Computed values

According to transition-state theory on rev-vdW-DF2, one Zr adatom on a bare (001)-oriented surface of the tetragonal W2N polymorph with the β-Mo2N crystal structure (remark: the same calculation in r2SCAN+rVV10 missed its lab check on barriers; the surface is metastable, as it has a lower form) has a rate constant k_hop(25 °C) per path, easiest direction of 0.00029 s⁻¹, a rate constant k_hop(100 °C) per path, easiest direction of 0.45 s⁻¹, a rate constant k_hop(250 °C) per path, easiest direction of 2000 s⁻¹ and a rate constant k_hop(400 °C) per path, easiest direction of 200000 s⁻¹.
According to DFT-LDA, wurtzite GaN with Zn on 16.7% of the cation sites and Hf on 16.7% of the cation sites ((0001) film at 0% biaxial strain, one quasi-random Ga32Zn8Hf8N48 cell, uniform polarization reversal through the layered hexagonal structure) (remark: not checked against measurements) has a transition-state energy for polarization switching, relative to the initial polar state of 371.0 meV per formula unit, an energy of the switched state relative to the initial state, with the dopant sites unchanged of -4.4 meV per formula unit and a half the switched polarization along c of 125.6 μC cm⁻².